Simulation summary

Task: estimate the r2SCAN+U result for MnSiO3 in P21/c.
Answer: net magnetic moment μ 0.00 μB per atom